Calculated properties

Calculations on In substituting for Mo in A15 Mo3Ge (Pm-3n) (1 in 24) with HSE yield a mean density of states in a window of roughly ±0.4 eV centred on EF of 0.415 states/eV per atom.
Calculations on a neutral niobium-site vacancy (v_{Nb}) (site 1 of 2) in HfNb2VN4 (P3m1) (32-atom cell) with HSE yield a mean density of states in a window of roughly ±0.4 eV centred on EF of 0.243 states/eV per atom.
Calculations on neutral antisite rhenium on the niobium sublattice (ReNb) (site 2 of 2) in Nb2MoReSe8 (Pmm2) (24-atom cell) with HSE yield a mean density of states in a window of roughly ±0.4 eV centred on EF of 0.228 states/eV per atom.
Calculations on Au substituting for Pt in BaPtCu (P-6m2) (1 in 8) with r2SCAN+rVV10 yield a mean density of states in a window of roughly ±0.4 eV centred on EF of 0.386 states/eV per atom.
Calculations on scandium incorporated on the platinum sublattice (ScPt) in MnP-type PtSi (1 in 16) with GGA-PBEsol yield a mean density of states in a window of roughly ±0.4 eV centred on EF of 0.292 states/eV per atom.
Calculations on a neutral Al interstitial in In3AlP4 (R-3m) (32-atom cell) with GGA-PBEsol yield a mean density of states in a window of roughly ±0.4 eV centred on EF of 0.327 states/eV per atom.
Calculations on Ba3Hf2InO9 (P-3m1) with r2SCAN+D3(BJ)-ATM yield a mean density of states in a window of roughly ±0.4 eV centred on EF of 0.709 states/eV per atom.
Calculations on Li8TaO6 (R-3) with r²SCAN yield a mean density of states in a window of roughly ±0.4 eV centred on EF of 0.343 states/eV per atom.
Calculations on a neutral gallium self-interstitial (Ga_{i}) in Ga4NAs3 (Amm2) (32-atom cell) with HSE yield a mean density of states in a window of roughly ±0.4 eV centred on EF of 0.075 states/eV per atom.
Calculations on a neutral iron-site vacancy (VFe) (site 3 of 4) in Fe11Co5 (P4/mmm) (32-atom cell) with r²SCAN yield a mean density of states in a window of roughly ±0.4 eV centred on EF of 0.395 states/eV per atom, a spin polarization ratio near the Fermi energy of -35.07 %, a total spin moment per cell of 75.6 μ_B and a maximum local spin moment of 3.034 μ_B.
Calculations on a neutral helium interstitial (He_{i}) in Ag3SeF2 (Immm) (30-atom cell) with GGA-PBEsol yield a mean density of states in a window of roughly ±0.4 eV centred on EF of 0.227 states/eV per atom.
With GGA-PBEsol, we obtain for indium incorporated on the aluminum sublattice (InAl) (site 1 of 3) in Pt2NiAl3 (R3m) (1 in 12) a mean density of states in a window of roughly ±0.4 eV centred on EF of 0.522 states/eV per atom.
Calculations on a neutral Tc vacancy in CaTcF6 (Fm-3m) (32-atom cell) with DFT-LDA (remark: doubtful: the average over energy may be far from the value at the Fermi level itself, and can even change the other way) yield a mean density of states in a window of roughly ±0.4 eV centred on EF of 1.282 states/eV per atom.
Calculations on neutral antisite aluminum on the yttrium sublattice (AlY) (11-fold site) in Y6Ga2Al (P-62m) (27-atom cell) with GGA-PBEsol yield a mean density of states in a window of roughly ±0.4 eV centred on EF of 1.120 states/eV per atom.
Calculations on Nb2Zn3Ga (R-3m) with optB88-vdW yield a mean density of states in a window of roughly ±0.4 eV centred on EF of 0.447 states/eV per atom.
With GGA-PBEsol, we obtain for Rh substituting for Pt (next to 10 Pt and 2 Ru) in RuPt8 (I4/mmm) (1 in 24) a mean density of states in a window of roughly ±0.4 eV centred on EF of 1.504 states/eV per atom.